When a (1 0 0) slab of YRu2P2 (yttrium ruthenium phosphide) (I4/mmm) (6.0 Å thin film) is calculated with PBEsol, the density of states within about 0.2 eV of the Fermi level is 0.577 states/eV per atom.
We ran PBE on rhodium and found that its density of states within about 0.2 eV of the Fermi level is 1.290 states/eV per atom and its mean Fermi velocity is 6.135 10⁵ m/s.
We ran PBE on a (11-20) slab of Hf3NbC4 (hafnium niobium carbide) (R-3m) (8.1 Å thin film) and found that its density of states within about 0.2 eV of the Fermi level is 0.320 states/eV per atom.
When the (010) surface of Pd2Al (Pnma) (4.1 Å film) is calculated with PBE, the density of states within about 0.2 eV of the Fermi level is 0.449 states/eV per atom.
We ran PBEsol on fluorite-type cobalt disilicide (Fm-3m) and found that its density of states within about 0.2 eV of the Fermi level is 0.350 states/eV per atom and its mean Fermi velocity is 7.368 10⁵ m/s.
We ran LDA on Ta2NbCN2(0 1 0) surface (Amm2) (4.6 Å thin film) and found that its density of states within about 0.2 eV of the Fermi level is 1.066 states/eV per atom.
We ran LDA on ordered Hf0.5Zr0.5H2(0 1 0) surface (C2/m) (5.3 Å thin film) and found that its density of states within about 0.2 eV of the Fermi level is 0.333 states/eV per atom.
When the (010) surface of TaWGeSi3 (Amm2) (9.2 Å film) is calculated with MS2, the density of states within about 0.2 eV of the Fermi level is 0.523 states/eV per atom.
We ran r2SCAN on TiGeSi(0 0 1) surface (C2/c) (10.9 Å thin film) and found that its density of states within about 0.2 eV of the Fermi level is 0.623 states/eV per atom.
When ordered W0.5Mo0.5Si2(1 0 0) surface (C2/m) (3.9 Å thin film) is calculated with PBE, the density of states within about 0.2 eV of the Fermi level is 1.128 states/eV per atom.
When PtNiSi2 (platinum nickel silicide) (Pmc2_1) is calculated with PBEsol, the density of states within about 0.2 eV of the Fermi level is 0.245 states/eV per atom.
We ran r2SCAN+D3(BJ) on fluorite-type lutetium dihydride (Fm-3m) and found that its density of states within about 0.2 eV of the Fermi level is 0.183 states/eV per atom and its mean Fermi velocity is 7.644 10⁵ m/s.
When a (1 0 0) slab of HfNi2Si2 (hafnium nickel silicide) (I4/mmm) (3.8 Å thin film) is calculated with revPBE, the density of states within about 0.2 eV of the Fermi level is 0.569 states/eV per atom.
We ran PBE on KFe2As2 (potassium iron arsenide) (I4/mmm) and found that its density of states within about 0.2 eV of the Fermi level is 0.828 states/eV per atom, its spin polarisation near the Fermi level is -64.73 % and its largest spin moment on one atom is 0.962 μB.
When MoGeSi(1 1 0) surface (I4mm) (11.5 Å thin film) is calculated with r2SCAN, the density of states within about 0.2 eV of the Fermi level is 0.449 states/eV per atom.
When the (110) surface of Hf2PtCu (P4/mmm) (4.7 Å film) is calculated with RPBE, the density of states within about 0.2 eV of the Fermi level is 1.332 states/eV per atom.